{"compound": "CaCu3O12Si4", "space_group": "Im-3", "method": "PBEsol+U", "maximum site-projected spin moment [μB]": 0.694}
{"compound": "Ba2N2Ni", "space_group": "I4/mmm", "method": "optB86b-vdW+U", "maximum site-projected spin moment [μB]": 1.272}
{"compound": "BrCaI2Rb", "space_group": "P21/m", "system": "sulfur atom occupying a bromine lattice site, 1 of 6 replaced", "method": "PBEsol", "remark": "doubtful: the result may have an error that comes from the set-up or the analysis", "maximum site-projected spin moment [μB]": 0.539}
{"compound": "Ag2Cl6MnPb", "space_group": "R-3", "method": "LDA", "maximum site-projected spin moment [μB]": 4.746}
{"compound": "Co3MnSe4", "space_group": "P-43m", "method": "HSE06", "maximum site-projected spin moment [μB]": 3.361}
{"compound": "Gd2ZrO5", "space_group": "Cmcm", "method": "HSE06", "maximum site-projected spin moment [μB]": 6.910}
{"compound": "FeC6N6H8O2", "space_group": "C2/m", "method": "rVV10", "maximum site-projected spin moment [μB]": 3.492}
{"compound": "BaSrSe2O6", "space_group": "R-3", "system": "neutral H interstitial, 30-atom cell", "method": "r²SCAN", "remark": "doubtful: differences from other cells or methods may come from unequal k-meshes, smearings or other settings", "maximum site-projected spin moment [μB]": 0.162}
{"compound": "CaMnF6", "space_group": "C2/m", "system": "(100) surface, 3.9 Å film", "method": "r²SCAN", "remark": "doubtful: the result may have an error that comes from the set-up or the analysis", "maximum site-projected spin moment [μB]": 2.516}
{"compound": "BaCo2P2O8", "space_group": "R-3", "method": "r²SCAN+rVV10", "maximum site-projected spin moment [μB]": 2.671}
{"compound": "Ga5Mn2Ti(100) slab", "space_group": "I4/mmm", "system": "5.7 Å thin film", "method": "r²SCAN", "maximum site-projected spin moment [μB]": 4.142}
{"compound": "F6RuTl(11-20) slab", "space_group": "R-3m", "system": "11.6 Å thin film", "method": "PBEsol", "maximum site-projected spin moment [μB]": 1.708}
{"compound": "Ge2Si", "space_group": "P31m", "system": "neutral silicon vacancy, 36-atom supercell", "method": "HSE06", "maximum site-projected spin moment [μB]": 0.189}
{"compound": "Ga2MnO4", "space_group": "C2/m", "method": "HSE06", "remark": "not the ground state", "maximum site-projected spin moment [μB]": 4.434, "lab value": "Ga2MnO4 (cubic, Fd-3m): ordered moment 3.6 μB (for Mn, 4.2 K)"}
{"compound": "MnGeCl4", "space_group": "C2/m", "system": "sheet, 1 layer", "method": "rVV10", "maximum site-projected spin moment [μB]": 4.485}
{"compound": "Ca6Se8Zr", "space_group": "Fm-3m", "system": "neutral selenium vacancy (5-fold site), 30-atom supercell", "method": "r²SCAN", "maximum site-projected spin moment [μB]": 0.316}
{"compound": "Cl4FePd", "space_group": "I-4", "method": "WC", "maximum site-projected spin moment [μB]": 3.408}
{"compound": "O4TiV", "space_group": "P-1", "method": "r²SCAN", "maximum site-projected spin moment [μB]": 0.767}
{"compound": "O3-CoNaO2(11-20) slab", "system": "4.3 Å thin film", "method": "PBEsol", "maximum site-projected spin moment [μB]": 1.730}
{"compound": "CsUAgSe3", "space_group": "Cmcm", "system": "(110) surface, 4.0 Å film", "method": "r²SCAN", "maximum site-projected spin moment [μB]": 2.063}
{"compound": "Cs4O4Ru", "system": "thin film exposing the (010) face, thickness ≈ 13 Å, indices referred to the ordered cell", "method": "AM05", "maximum site-projected spin moment [μB]": 1.332}
{"compound": "Cr5CsS8", "space_group": "C2/m", "method": "PBEsol", "remark": "not the ground state", "maximum site-projected spin moment [μB]": 2.767}
{"compound": "AgFeNi6", "space_group": "P4/mmm", "system": "chromium atom occupying an iron lattice site, 1 of 4 replaced", "method": "PBEsol", "maximum site-projected spin moment [μB]": 2.831}
{"compound": "Cu2GeMnTe4", "space_group": "Fmm2", "method": "HSE06", "maximum site-projected spin moment [μB]": 4.464}
{"compound": "B2CoO4", "space_group": "C2/c", "method": "PBEsol", "remark": "not the ground state", "maximum site-projected spin moment [μB]": 2.563}
{"compound": "La2O7Sn2", "space_group": "Fd-3m", "system": "rhenium atom occupying a tin lattice site, 1 of 8 replaced", "method": "r²SCAN", "remark": "doubtful: two programs disagree under PBEsol", "maximum site-projected spin moment [μB]": 1.797}
{"compound": "Cu2MgO8P2", "space_group": "P1", "method": "PBEsol", "maximum site-projected spin moment [μB]": 0.599}
{"compound": "CoO6PtSr3", "space_group": "R-3c", "method": "PBEsol", "maximum site-projected spin moment [μB]": 2.485}
{"compound": "Na2O6SiTe", "space_group": "R3", "system": "neutral tellurium vacancy, 40-atom supercell", "method": "HSE06", "maximum site-projected spin moment [μB]": 0.756}
{"compound": "cubic GdNiSb", "method": "PBEsol", "maximum site-projected spin moment [μB]": 6.807}
{"compound": "AlF6Fe", "space_group": "R-3", "method": "vdW-DF-C09", "maximum site-projected spin moment [μB]": 4.161}
{"compound": "Li2Te3U(010) slab", "space_group": "C2/m", "system": "6.4 Å thin film", "method": "r²SCAN+SOC", "remark": "doubtful: the cells may be in different spin or electronic states, so their differences needn't come from the stated change", "maximum site-projected spin moment [μB]": 2.287, "largest orbital moment magnitude on any atom [μB]": 1.034}